Simulation summary

crystal  case  theory  remark  result
pristine (0001) face of the α polymorph of Al2O3  ordered monolayer of the carboxylic acid C7HF5O2 (R-COOH → RCOO* + H*, R = pentafluorophenyl, H* on a surface anion)  r2SCAN+rVV10 on rev-vdW-DF2 geometries  not checked against measurements; a small difference, which magnifies errors; at one density or more, a surface atom has sunk, which raises the work function, and another form may be as low  reaction energy per additional molecule as coverage goes from 2.04 to 2.56 nm⁻² (negative if favourable) -1.6 eV
bare (0001)-oriented ruthenium surface  ordered monolayer of the amine C10H6F17N (R-NH2 → RNH2*, R = 1H,1H,2H,2H-perfluorodecyl)  r2SCAN+rVV10 on rev-vdW-DF2 geometries  not checked against measurements; a small difference, which magnifies errors  reaction energy per additional molecule as coverage goes from 2.27 to 2.65 nm⁻² (negative if favourable) -2.1 eV; reaction energy per additional molecule as coverage goes from 2.65 to 3.17 nm⁻² (negative if favourable) -1.6 eV